Crystal, Symmetry, Theory, Volume [Å³ per atom]
Sn4S5, I4/m, LDA, 23.8